With MACE-MPA-0 (machine-learned potential), we obtain for FeScNa2O4 (space group #10) a GH of 63.28 GPa, a Young's modulus (Voigt–Reuss–Hill average) of 158.8 GPa, a Poisson's ratio from the Hill-averaged bulk and shear moduli of 0.255, a speed of sound (longitudinal, polycrystalline) of 7.117 km/s, a vt (polycrystal) of 4.084 km/s and a Debye characteristic temperature from elastic data of 597.8 K.

With r2SCAN meta-GGA, we obtain for AuAlSTe (space group I212121) (remark: doubtful) a direction-averaged hole mass mh (harmonic mean) of 0.286 m0.

With r2SCAN meta-GGA, we obtain for InScSe2 (space group #164) a ΔEf of -1.34 eV per atom.

Calculations on CoIr2Zr (space group #123) ((100) plane strained biaxially by -2.4%) with mBEEF yield a D(E) averaged from about 0.2 eV below to about 0.2 eV above EF of 0.732 states/eV per atom, an average vF of 4.420 10⁵ m/s, a strain energy of 25.94 meV atom⁻¹ and a mean in-plane stress σ∥ (positive = tensile) of -12.35 GPa.

Calculations on Al4RhNi (space group #65) with PET-OMat-S (machine-learned potential) (remark: without LO-TO splitting) yield a highest-frequency Γ mode without LO–TO splitting of 427 cm-1.

Calculations on Al3Ni2 (space group #139) (under uniaxial strain of -1.2% in the [100] direction) with DFT (PBEsol) yield a V/N of 12.5 Å3/atom.

With HISS+SOC, we obtain for C12H30I4N2 (space group #12) a calculated electronic band gap of 2.85 eV.

With GFN1-xTB (tight binding), we obtain for MoWNbSe6 (space group #8) (under 2 GPa) a V/N of 17.8 Å3/atom.

Calculations on ordered W0.5Mo0.5Pd2 (space group #123) with MVS yield a D(E) averaged from about 0.2 eV below to about 0.2 eV above EF of 0.720 states/eV per atom.

With PBE0, we obtain for MgHg2SeTe2 (space group #156) a calculated direct gap Eg,dir of 1.131 eV.

Calculations on SnInCa (space group #194) (under 1.5 GPa) with DFT-LDA yield a calculated electronic band gap of 0.00 eV.

With r2SCAN meta-GGA, we obtain for Cs3SO4H (space group #215) (under uniaxial strain of +1% in the [111] direction) a V/N of 23.8 Å3/atom.

Calculations on Al5AgCu4 (space group #123) (under uniaxial strain of +2.4% in the [110] direction) with HSEsol (remark: doubtful) yield a strain energy of 3.700 meV atom⁻¹.

Calculations on Sc2YLa3O6 (space group #12) (under uniaxial strain of +0.5% in the [001] direction) with optPBE-vdW yield a calculated electronic band gap of 0.00 eV.

Calculations on ordered YAgZr0.5Ti0.5S4 (space group #12) with HSE06 hybrid DFT yield a lattice constant a of 13.15 Å, a b-axis lattice constant of 7.866 Å, a c-axis length of 7.460 Å, a D_calc of 4.090 g/cm3, a ⟨dNN⟩ of 2.517 Å and a β (conventional cell) of 123.9 degrees.

With HSE06 hybrid DFT, we obtain for SbIn3S4Te2 (space group Cm) a calculated direct gap Eg,dir of 2.322 eV.

With EAM (force field), we obtain for Pd3FeTi4 (space group #123) a GH of 34.80 GPa, a Young's modulus (Voigt–Reuss–Hill average) of 95.45 GPa, a second-order elastic constant C11 of 181.4 GPa, a second-order elastic constant C12 of 76.31 GPa, a second-order elastic constant C13 of 116.3 GPa and a second-order elastic constant C33 of 133.6 GPa.

With r2SCAN50, we obtain for MgTl2HfTe4 (space group P4/nbm) (remark: doubtful: it includes the strain energy of another functional's geometry) a relative energy E_rel (reference: I-42m ordering) of 5.336 meV atom⁻¹.

With r2SCAN+D3(BJ), we obtain for TeSeO4 (space group #5) a direction-averaged hole mass mh (harmonic mean) of 1.030 m0.

With vdW-DF2, we obtain for AuKH3 (space group #139) a Debye characteristic temperature from elastic data of 191.5 K.

With SevenNet-l3i5 (machine-learned potential), we obtain for Ru5NiSi6 (space group C2/m) (-1% uniaxial strain along [010]) a strain energy of 0.747 meV atom⁻¹ and a σ (uniaxial, tension positive) of -1.913 GPa.

With r2SCAN meta-GGA, we obtain for MoBaAsO6 (space group #162) a net magnetic moment μ of 0.11 Bohr magnetons per atom.

With r2SCAN meta-GGA, we obtain for Cu2NiTi (space group #216) a bulk modulus B of 173 GPa.

With optB88-vdW, we obtain for ZnCr2N (space group #194) a lowest optical phonon frequency at Γ (imaginary shown as negative) of 75.91 cm-1.

With r2SCAN meta-GGA, we obtain for GaW2C (space group #160) a Debye characteristic temperature from elastic data of 337.2 K.

Calculations on BaSrPbF6 (space group Imm2) with HSE06 hybrid DFT yield a calculated electronic band gap of 6.36 eV.

Calculations on PuSi2 (space group #65) with HISS yield a net magnetic moment μ of 0.00 Bohr magnetons per atom.

With SCAN+rVV10, we obtain for rhombohedral NbKO3 (space group #160) ((11-20) plane strained biaxially by -1.5%) a strain energy of 5.245 meV atom⁻¹ and a mean in-plane stress σ∥ (positive = tensile) of -4.303 GPa.

With DFT (PBEsol), we obtain for Pd3Au2In2 (space group C2/m) a D_calc of 13.40 g/cm3, a ⟨dNN⟩ of 2.739 Å, a lattice constant a of 8.486 Å, a b-axis lattice constant of 4.208 Å, a c-axis length of 6.741 Å and a β (conventional cell) of 103.9 degrees.

Calculations on C20H18 (space group #5) with r2SCAN+D3(BJ) yield a lowest optical phonon frequency at Γ (imaginary shown as negative) of 48.62 cm-1.

With SevenNet-l3i5 (machine-learned potential), we obtain for Pb2Cd4Se3Te3 (space group Cm) (at 1.5 GPa) a V/N of 32.5 Å3/atom.

With HSE12s, we obtain for SnCuPAs (space group #24) a calculated electronic band gap of 0.00 eV.